crystal & space group & case & functional & remark & result \\
\hline
OH-terminated wz-CoO(0001), 5.7 bridge-bonded OH per nm², a model for cobalt's native oxide & - & reaction O-H* + Ru(tmm)(CO)3 → O-Ru(CO)3(tmm·H)* (Ru(tmm)(CO)3 = tricarbonyl(trimethylenemethane)ruthenium), 1.40 nm² supercell, gas pressure 10 Pa & transition-state theory on HSE06-D3(BJ)//r2SCAN+rVV10 & r2SCAN+rVV10 missed its lab check on sticking probabilities; the saddle may be that of another motion; with estimated vibrations & Arrhenius activation energy of the reaction from the adsorbed state (250 °C) 1.02 eV; log10 of the rate constant of the reaction from the adsorbed state in s⁻¹ (250 °C) 2.7; log10 of the reverse rate constant in s⁻¹ (250 °C) 6.8; log10 of the forward rate per site in s⁻¹, ignoring the reverse reaction (250 °C) -4.8 \\
Pd2Tl & Pnma & r2SCAN structure, axes b < a < c & HSE06 & - & ballistic conductance per area (across the (001) plane) 0.610 ×10¹⁵ S/m²; ballistic conductance per area (across the (100) plane) 0.347 ×10¹⁵ S/m²; ballistic conductance per area (across the (010) plane) 0.528 ×10¹⁵ S/m²; ballistic conductance per area (across the (110) plane) 0.480 ×10¹⁵ S/m²; ballistic conductance per area (across the (101) plane) 0.442 ×10¹⁵ S/m²; ballistic conductance per area (across the (011) plane) 0.591 ×10¹⁵ S/m² \\
an O vacancy with added N near the interface of amorphous HfO2 on amorphous InGa3Zn2O8 & - & 0.7 Å into the amorphous InGa3Zn2O8 from interface 1 & TASK & one site in one model; shallow levels aren't counted; includes a wider rearrangement of the stack & stable charge with the Fermi level at the VBM of amorphous InGa3Zn2O8 4 e; stable charge with the Fermi level at the CBM of amorphous InGa3Zn2O8 -1 e \\
clean Si(001)-(2×1) surface & - & band of the symmetric Si-Cl stretch of Cl bonded to Si (mixed with the motion of the slab's own bonds; Si-Si stretch of Si bonded to two Cl and two Si; one mode per cell) at the reacting site after the step SiCl2(g) → SiCl2* (at the two atoms of one dimer (bare Si and bare Si)), slab model with a cell area of 2.4 nm² & rev-vdW-DF2 & the product may have lower forms & mean length of the stretching bonds 2.068 Å \\
gas-phase dissociative ionization e⁻ + Co(MeCp)H → Co(MeCp)⁺ + H + 2 e⁻ & - & - & PBE0-D3(BJ)//ωB97X-D3(BJ) & not checked against measurements & thermochemical threshold energy at 0 K 9.44 eV \\
gas-phase ion-pair formation e⁻ + Si(vinyl)4 → Si(vinyl)3⁺ + C2H3⁻ + e⁻ & - & - & ωB97M-V//ωB97X-D3(BJ) & not checked against measurements & thermochemical threshold energy at 0 K 9.38 eV \\
gas-phase dissociation CF3COMe → CH3C(O)CF2 + F & - & parent molecule: 1,1,1-trifluoroacetone & ωB97M-V//ωB97X-D3(BJ) & not checked against measurements & bond dissociation energy at 0 K 4.93 eV \\
amorphous SiO$_{2}$ with 4.1 OH/nm² & - & reaction [CHO2]* + Ru(tmm)(CO)3 → [CHO2]Ru(tmm)(CO)2* + CO (Ru(tmm)(CO)3 = tricarbonyl(trimethylenemethane)ruthenium) at a full inhibitor layer of HCOOH (bound by HCOOH + OH* → CHO2* + H2O; 4.1 per nm²), less one molecule per cell,, 1.45 nm² supercell, gas pressure 10 Pa & transition-state theory on HSE06-D3(BJ)//r2SCAN+rVV10 & not checked against measurements; an unconfirmed saddle; one patch of a glass that a learned potential made; the slab has a lower form; with estimated vibrations & Arrhenius activation energy of the reaction from the adsorbed state (250 °C) 1.72 eV; log10 of the rate constant of the reaction from the adsorbed state in s⁻¹ (250 °C) -4.6; log10 of the reverse rate constant in s⁻¹ (250 °C) 7.5; log10 of the reaction probability per collision (250 °C) -17.6 \\
cristobalite-like GeSe$_{2}$ & #122 & Si-on-Ge substitution (SiGe) & r2SCAN+rVV10 & this charge state isn't settled & distance from the Si atom to its nearest neighbour, Se (charge -2) 2.24 Å; displacement of the Si atom from the lattice site (charge -2) 0.16 Å \\
reactant complex of the gas-phase protolysis Cu(iPr-amd) + HCl → CuCl + HiPr-amd & - & singlet; HiPr-amd: N,N'-diisopropylacetamidine, iPr-amd: N,N'-diisopropylacetamidinate & ωB97X-D3(BJ) & - & Cu-N distance (bond that the reaction breaks) 2.00 Å; Cu-N Mayer bond order (bond that the reaction breaks) 0.90; H-Cl distance (bond that the reaction breaks) 1.29 Å; H-Cl Mayer bond order (bond that the reaction breaks) 0.94; Cu-Cl distance (bond that the reaction forms) 2.24 Å; Cu-Cl Mayer bond order (bond that the reaction forms) 0.46 \\
bare Co(0001) & - & reaction Hf(NMe2)4 → Hf(NMe2)3* + NMe2* (Hf(NMe2)4 = tetrakis(dimethylamido)hafnium) at a full inhibitor layer of aniline (bound by aniline → C6H6N* + ½ H2; 2.0 per nm²), less one molecule per cell,, 1.47 nm² cell, gas at 10 Pa & transition-state theory on rev-vdW-DF2//r2SCAN+rVV10 & not checked against measurements; from a constrained structure, not a true saddle; the product can fall back, so it assumes a further step that takes 1 s; the top may be a constrained point on the way into the layer; with estimated vibrations & log10 of the net rate per site in s⁻¹, ignoring competing reactions (150 °C) -0.4; log10 of the net rate per site in s⁻¹, ignoring competing reactions (250 °C) -3.9; log10 of the net rate per site in s⁻¹, ignoring competing reactions (350 °C) -6.2 \\
bare Ru(0001) slab & - & bis(cyclopentadienyl)ruthenium adsorbed on a full inhibitor layer of ethanol (bound by EtOH → C2H5O* + ½ H2; 5.7 per nm²), less one molecule per cell,, 1.57 nm² periodic slab model & r2SCAN+rVV10 & not checked against measurements & molecular adsorption energy (negative if bound) -0.66 eV \\
bare W(110) slab & - & reaction MoCl5 → MoCl4* + Cl* at a full inhibitor layer of pentanenitrile (bound by BuCN → C5H8N* + ½ H2; 2.7 per nm²), less one molecule per cell,, 1.48 nm² periodic slab model & rev-vdW-DF2//r2SCAN+rVV10 & not checked against measurements; other bonds change too & reaction energy (from the separated reactants to the adsorbed products) -5.75 eV \\
near-surface F diffusion into the Si-terminated C54-TiSi$_{2}$(111) slab & - & axes a < b < c, 1.5 F atoms/nm², from its most stable site on the surface to that up to 2.15 Å deep & BEEF-vdW on rescaled rev-vdW-DF2 geometries & not checked against measurements; the clean surface is partly reconstructed & overall barrier (without zero-point energy) 3.32 eV \\
cubic AlRu & #221 & free-standing 1.48 nm thick (110) film, at 300 K, for charge transport in the [001] direction in a slab of 7 atomic planes & PBEsol on rescaled r2SCAN geometries & not checked against measurements; functionals differ widely on its moments & ballistic conductance per width (Fermi level shifted by -0.2 eV) 23.8 G₀/nm; ballistic conductance per width (Fermi level shifted by -0.1 eV) 22.6 G₀/nm; ballistic conductance per width (Fermi level shifted by +0.1 eV) 21.2 G₀/nm; ballistic conductance per width (Fermi level shifted by +0.2 eV) 19.8 G₀/nm \\
otherwise H-covered Ge(110) & - & band of the Ge-Si stretch of SiH3 bonded to Ge (one mode per cell) at the reacting site after the step SiH4(g) → SiH3* + H* (at two bonded surface atoms (bare Ge and bare Ge)), 1.4 nm² cell & r2SCAN+rVV10 & the product may have lower forms & mean length of the stretching bonds 2.389 Å; Cartesian force constant between the bond's two atoms (along the bond) 8.1 eV/Å² \\